Computed values

Crystal; Symmetry; System; Functional; Remark; Result
amorphous GeSe; -; reaction Ge-Ge + HF → Ge-F + H-Ge of one molecule with one Ge-Ge bond, at one 2.53 Å bond picked as typical, with the attacked Ge bonded to 2 Se and 2 Ge, and the leaving Ge to 2 Se and 2 Ge at angles of 95°, 108° and 139° to the bond; transition-state theory on r2SCAN+rVV10; "not checked against measurements; a learned potential made the glass; may be several orders of magnitude too high; no tunnelling or back reaction"; "log10 of the rate constant in s⁻¹ (once the molecule is beside the bond, 25 °C) -16.8; log10 of the rate per bond in s⁻¹ (in equilibrium with the gas at 1 bar, 25 °C) -19.2"
rutile germanium oxide; -; (Si_Ge–Ga_Ge) defect complex, in its lowest form at each charge; HSEsol; "the supercell may bias an open shell's anisotropy; not checked against measurements"; "lowest principal value of the elastic dipole (positive if it expands the crystal) (charge 0) -3.0 eV; middle principal value of the elastic dipole (positive if it expands the crystal) (charge 0) -2.4 eV; highest principal value of the elastic dipole (positive if it expands the crystal) (charge 0) 0.4 eV"
monoclinic HfO2; P21/c; Al on Hf's site next to interstitial Cu, charge -1, spin 1/2, about C1 symmetry, nucleus: Al with 5 O at 1.84 to 2.00 Å and 1 Cu at 2.53 Å, part of the defect, 2.53 Å from the atom with the most spin; PBEsol on HSE06 geometries; this charge is never the stable one; "quadrupole coupling eQVzz/h of ²⁷Al 6.36 MHz; net spin on the atom (in its Voronoi cell) 0.000 electrons"
reaction Cu(P(CH3)3)(Cp)* → Cu(cyclo[CCHCHCHCH])(P(CH3)3)* + H* on Al-terminated θ-CuAl2(001) precovered with 3.3 (Cp) per nm²; -; 1.83 nm² cell; rev-vdW-DF2; "this method missed its lab check on clean surfaces' barriers; the surface itself rearranges; the layer rearranges into a higher form than its reference, and a lower one may exist; the search may have missed a lower arrangement of the layer; it binds differently on the clean surface"; energy of the transition state less that on the clean surface, both relative to the gas 1.00 eV
carbon; Fd-3m, cubic; Cl_C center, net spin 2 μB at charge +1 and 3 μB at charge 0; r2SCAN meta-GGA; "the spin is unsure; this method missed its lab check"; "transition level above valence band (+1/0) 2.08 eV; transition level below conduction band (+1/0) 2.28 eV"
an antiparallel bilayer of GeI2 midway between AbC AcB and AbC BaC stacking; -; sites lettered from the bottom, anions in capitals; rev-vdW-DF2; "not checked against measurements; sensitive to the choice of valence shells"; "energy relative to AbC AcB stacking 16.97 meV per unit cell; interlayer spacing between the facing atomic planes 3.510 Å"
amorphous Si40O70 (SiOₓ, x = 1.75); -; reaction Si-O + H2 → Si-H + H-O of one molecule with one Si-O bond, at one 1.63 Å bond picked as typical, with the attacked Si bonded to 3 O and 1 Si, and the leaving O to 2 Si at an angle of 144° to the bond, at the transition state; r2SCAN+rVV10; the glass is a bond-switching model; "Bader charge of the attacked Si 2.59 e; Bader charge of the leaving O -1.50 e; Bader charge of the molecule's attacking H -0.62 e; Bader charge of the transferred H 0.56 e"
a-InGaZnO4 surface at a coverage of 6.9 OH/nm²; -; "band of the Ti-Cl stretch of Cl bonded to Ti (mixed with the Ti-O stretch of OH bonded to Ga and Ti; the higher in wavenumber of 2 such; one mode per cell) at the reacting site after the step O-H* + TiCl4 → O-TiCl3* + HCl, 1.2 nm² cell"; DFT (PBEsol); "not checked against measurements; one small patch, and a learned potential made the glass; the product may have lower forms"; infrared intensity (per cell, field normal to the surface) 12 km/mol
pristine Ir(111); -; ordered monolayer of the phosphonic acid C6H7O3P (R-PO(OH)2 → RPO3H* + ½ H2, R = phenyl), 3.93 molecules per nm², 2 per cell; optB88-vdW on rev-vdW-DF2 geometries; "this kind of calculation missed its lab check; such changes were mostly too negative; noisy by about 0.05 eV"; change in work function on coating -2.12 eV
Si(100)-(2×1) surface made up of H–Si–Si–OH dimers with all OH groups on one side of the row; -; band of the Si-O stretch of OH bonded to Si (2 modes per cell) at the reacting site before the step O-H* + MoO2Cl2 → O-MoO2Cl* + HCl, 1.2 nm² cell; DFT (PBEsol); -; harmonic wavenumber (intensity-weighted mean) 797 cm-1
monoclinic gallia; -; (Li_Ga–Cl_O) defect complex, charge 0, spin 1/2, on the Ga site with 4 O at a mean 1.84 Å and the O site with 3 Ga at a mean 1.91 Å, about C1 symmetry; DD-PBE0 on HSE06 geometries; -; "net spin on all the Cl atoms 0.01 electrons; net spin on all the Ga atoms -0.02 electrons; net spin on all the Li atoms -0.01 electrons; net spin on all the O atoms 1.01 electrons"
Rh(CH2CHCH2)3* dissociation to Rh(CH2CHCH2)2* + CH2CHCH2* on CH2CHCH2-precovered Rh(211) (2.2 CH2CHCH2 nm⁻²); -; 1.78 nm² cell; RPBE//rev-vdW-DF2; no saddle, as the path falls straight to the products; energy of the proposed path's top relative to the gas-phase reactant 1.95 eV
otherwise adsorbate-free InN(10-10) surface; -; "reaction In(CH3)3(g) + NH2* → NH(In(CH3)2)* + CH4(g) (exchange with a surface group; the two bonds swap partners) at a surface In atom, a neighbouring N bears H, 1.61 nm² cell"; r2SCAN+rVV10; "not checked against measurements; other bonds change too; the surface rearranged as it relaxed"; "activation barrier (from the start of the path) 1.67 eV; transition-state energy (relative to the separated reactants) -0.70 eV; reverse barrier (from the adsorbed products) 1.43 eV"
Ge(110), with one H on each top Ge atom; -; etch step (*Ge)(*GeH)2GeF + H2O(g) → (*GeH)2GeF(OH) + *GeH (H2O breaking the Ge-Ge back bond), 1.36 nm² cell; transition-state theory on r2SCAN+rVV10; this method missed its lab check on barriers; "log10 of the rate of crossing the barrier in s⁻¹ (from the gas at 1 Torr, per free site, 25 °C) -14.9; log10 of the rate of crossing the barrier in s⁻¹ (from the gas at 1 Torr, per free site, 250 °C) -7.5; log10 of the rate of crossing the barrier in s⁻¹ (from the gas at 1 Torr, per free site, 600 °C) -3.4; log10 of the rate constant of crossing the barrier in s⁻¹ (from the adsorbed state, 25 °C) -10.5; log10 of the rate constant of crossing the barrier in s⁻¹ (from the adsorbed state, 250 °C) -1.3; log10 of the rate constant of crossing the barrier in s⁻¹ (from the adsorbed state, 600 °C) 3.6"
O/NiAl(110) (single adatom, bare surface); -; -; RPBE; the same calculation in r2SCAN+rVV10 missed its lab check on barriers; hopping diffusion barrier in the easiest direction 0.903 eV
bare Cu2O(111); -; ordered monolayer of the carboxylic acid C8H8O2 (R-COOH → RCOO* + H*, R = benzyl, H* on a surface anion), 3.23 molecules per nm², 1 per cell; rev-vdW-DF2; "a non-stoichiometric surface may be more stable; protons moved, so the layer isn't quite the equation's product; includes a rearrangement of the surface"; "mean number of bonds to the surface 1 per molecule; bond length from the molecule's O to the surface's Cu 1.86 Å"